Computed values

Calculations on orthorhombic Na3BaSr2BiSb2 [Amm2, No. 38] with r2SCAN+rVV10 yield an absolute value of eQV_zz/h at the strontium nucleus of 36.8 MHz, a Sr NQR frequency ν_NQR (highest line) of 6.14 MHz, a principal EFG component V_zz at the Bi site of -15.3 ×10²¹ V/m², an asymmetry parameter η of the Bi EFG tensor of 0.25, an absolute value of eQV_zz/h at the bismuth nucleus of 156 MHz and a Bi NQR frequency ν_NQR (highest line) of 25.9 MHz.
With r2SCAN+rVV10, we obtain for monoclinic C9H6BrNO [C2/c, No. 15] an absolute value of eQV_zz/h at the nitrogen nucleus of 4.07 MHz, a N NQR frequency ν_NQR (highest line) of 3.20 MHz, a principal EFG component V_zz at the Br site of 74.3 ×10²¹ V/m², an asymmetry parameter η of the Br EFG tensor of 0.11, an absolute value of eQV_zz/h at the bromine nucleus of 555 MHz and a Br NQR frequency ν_NQR (highest line) of 278 MHz.
With r2SCAN, we obtain for orthorhombic GdFeON [Pca21, No. 29] an absolute value of eQV_zz/h at the nitrogen nucleus of 0.460 MHz and a N NQR frequency ν_NQR (highest line) of 0.403 MHz.
With r2SCAN+U, we obtain for RbKPuF6 [P-31c] an absolute value of eQV_zz/h at the potassium nucleus of 2.56 MHz, a K NQR frequency ν_NQR (highest line) of 1.30 MHz, a principal EFG component V_zz at the F site of 3.66 ×10²¹ V/m² and an asymmetry parameter η of the F EFG tensor of 0.12.
With r2SCAN+U, we obtain for tetragonal Sr2MnPaO6 [I4/mmm, No. 139] an absolute value of eQV_zz/h at the manganese nucleus of 24.1 MHz and a Mn NQR frequency ν_NQR (highest line) of 7.24 MHz.
With r2SCAN, we obtain for tetragonal LaMg2PtGe [I4mm, No. 107] an absolute value of eQV_zz/h at the magnesium nucleus of 4.62 MHz, a Mg NQR frequency ν_NQR (highest line) of 1.35 MHz, a principal EFG component V_zz at the Ge site of 4.87 ×10²¹ V/m², an asymmetry parameter η of the Ge EFG tensor of 0.00, an absolute value of eQV_zz/h at the germanium nucleus of 23.1 MHz and a Ge NQR frequency ν_NQR (highest line) of 3.85 MHz.
Calculations on orthorhombic CsK2GaSb2 [Ibam, No. 72] with r2SCAN+rVV10 yield an absolute value of eQV_zz/h at the potassium nucleus of 3.87 MHz, a K NQR frequency ν_NQR (highest line) of 1.95 MHz, a principal EFG component V_zz at the Ga site of 0.97 ×10²¹ V/m², an asymmetry parameter η of the Ga EFG tensor of 0.85, an absolute value of eQV_zz/h at the gallium nucleus of 4.02 MHz and a Ga NQR frequency ν_NQR (highest line) of 2.24 MHz.
With r2SCAN, we obtain for AgInGeO4 [I-4] an absolute value of eQV_zz/h at the oxygen nucleus of 5.13 MHz and an O NQR frequency ν_NQR (highest line) of 1.36 MHz.
Calculations on orthorhombic LiCaLaS3 [Pnma, No. 62] with r2SCAN yield an absolute value of eQV_zz/h at the calcium nucleus of 1.24 MHz, a Ca NQR frequency ν_NQR (highest line) of 0.258 MHz, a principal EFG component V_zz at the La site of -5.08 ×10²¹ V/m², an asymmetry parameter η of the La EFG tensor of 0.75, an absolute value of eQV_zz/h at the lanthanum nucleus of 25.3 MHz and a La NQR frequency ν_NQR (highest line) of 5.10 MHz.
Calculations on SrNb2O6 [P63/mcm] with r2SCAN yield an absolute value of eQV_zz/h at the niobium nucleus of 2.83 MHz, a Nb NQR frequency ν_NQR (highest line) of 0.471 MHz, a principal EFG component V_zz at the O site of 1.01 ×10²¹ V/m², an asymmetry parameter η of the O EFG tensor of 0.75, an absolute value of eQV_zz/h at the oxygen nucleus of 0.628 MHz and an O NQR frequency ν_NQR (highest line) of 0.173 MHz.
With r2SCAN+rVV10, we obtain for trigonal BaCd2AsP [P3m1, No. 156] an absolute value of eQV_zz/h at the arsenic nucleus of 7.34 MHz, an As NQR frequency ν_NQR (highest line) of 3.67 MHz, a principal EFG component V_zz at the P site of -1.46 ×10²¹ V/m² and an asymmetry parameter η of the P EFG tensor of 0.00.
With r2SCAN+rVV10, we obtain for tetragonal La3GeN [P4/mbm, No. 127] an absolute value of eQV_zz/h at the nitrogen nucleus of 0.437 MHz and a N NQR frequency ν_NQR (highest line) of 0.328 MHz.
Calculations on monoclinic magnesium metaniobate [P21/c, No. 14] with r2SCAN yield an absolute value of eQV_zz/h at the niobium nucleus of 61.6 MHz and a Nb NQR frequency ν_NQR (highest line) of 9.71 MHz.
Calculations on EuHf(PO4)2 [C2/m] with r2SCAN yield an absolute value of eQV_zz/h at the hafnium nucleus of 1583 MHz, a Hf NQR frequency ν_NQR (highest line) of 335 MHz, a principal EFG component V_zz at the P site of -3.19 ×10²¹ V/m² and an asymmetry parameter η of the P EFG tensor of 0.01.
Calculations on Li3AlN2 [Ia-3] with r2SCAN yield an absolute value of eQV_zz/h at the aluminum nucleus of 0.990 MHz and an Al NQR frequency ν_NQR (highest line) of 0.297 MHz.
Calculations on monoclinic C10H22N2O4Zn [C2/c, No. 15] with r2SCAN+rVV10 yield an absolute value of eQV_zz/h at the zinc nucleus of 12.5 MHz and a Zn NQR frequency ν_NQR (highest line) of 3.46 MHz.
Calculations on tetragonal HfZr2TiN [P4/mmm, No. 123] with r2SCAN yield an absolute value of eQV_zz/h at the zirconium nucleus of 52.2 MHz, a Zr NQR frequency ν_NQR (highest line) of 15.5 MHz, a principal EFG component V_zz at the Ti site of -8.53 ×10²¹ V/m², an asymmetry parameter η of the Ti EFG tensor of 0.00, an absolute value of eQV_zz/h at the titanium nucleus of 51.0 MHz and a Ti NQR frequency ν_NQR (highest line) of 10.9 MHz.
With r2SCAN, we obtain for monoclinic La2Ru2Al3 [C2/m, No. 12] an absolute value of eQV_zz/h at the ruthenium nucleus of 139 MHz and a Ru NQR frequency ν_NQR (highest line) of 36.8 MHz.
Calculations on orthorhombic LiDyZrS4 [Imma, No. 74] with r2SCAN yield an absolute value of eQV_zz/h at the zirconium nucleus of 14.3 MHz and a Zr NQR frequency ν_NQR (highest line) of 4.30 MHz.
With r2SCAN, we obtain for CoGaRhS4 [P4122] an absolute value of eQV_zz/h at the gallium nucleus of 4.46 MHz, a Ga NQR frequency ν_NQR (highest line) of 2.54 MHz, a principal EFG component V_zz at the Rh site of -3.37 ×10²¹ V/m² and an asymmetry parameter η of the Rh EFG tensor of 0.27.
With r2SCAN, we obtain for monoclinic InGaF4 [C2/m, No. 12] an absolute value of eQV_zz/h at the gallium nucleus of 26.9 MHz and a Ga NQR frequency ν_NQR (highest line) of 13.4 MHz.
Calculations on orthorhombic KSb3O4Cl2 [Amm2, No. 38] with r2SCAN yield an absolute value of eQV_zz/h at the oxygen nucleus of 5.21 MHz and an O NQR frequency ν_NQR (highest line) of 1.55 MHz.
Calculations on BaPd2Ge [R-3m] with r2SCAN yield an absolute value of eQV_zz/h at the palladium nucleus of 154 MHz, a Pd NQR frequency ν_NQR (highest line) of 46.1 MHz, a principal EFG component V_zz at the Ge site of 7.67 ×10²¹ V/m², an asymmetry parameter η of the Ge EFG tensor of 0.00, an absolute value of eQV_zz/h at the germanium nucleus of 36.3 MHz and a Ge NQR frequency ν_NQR (highest line) of 6.06 MHz.
Calculations on trigonal CeNiV2O8 [P-3m1, No. 164] with r2SCAN+U yield an absolute value of eQV_zz/h at the vanadium nucleus of 0.322 MHz and a V NQR frequency ν_NQR (highest line) of 0.069 MHz.